DFT results

Formula	Symmetry	Case	Theory	Remark	Result
antiperovskite Co3CuN	-	-	LDA	doubtful	cell volume per atom 9.5 Å³/atom
rhombohedral InGa2BAs4	R3m	-	PET-OMat-S (machine-learned potential)	-	cell volume per atom 22.7 Å³/atom
orthorhombic Cd4SnSe2Te3	Imm2	at the lattice parameters of Pb4SnSe2Te3	PBEsol	-	density of states N(E) averaged over approximately EF ± 0.2 eV 0.186 states/eV per atom
tetragonal CaScSb2	I4/mmm	+3.6% equibiaxial strain in (001), other strain components zero	rev-vdW-DF2	-	calculated band gap 0.00 eV
triclinic C8H6IN	P-1	-	HSE06+D3	-	electron effective mass 2.84 mₑ
tetragonal Rh2Co3	I4/mmm	-	PBEsol	-	formation energy from the elements 0.07 eV/atom
α-Zn3P2	P42/nmc	at 5 GPa	r2SCAN	-	directionally averaged hole effective mass (harmonic mean) 0.241 mₑ
monoclinic RhCuAl4	C2/m	-	HSE12s	-	calculated band gap 0.00 eV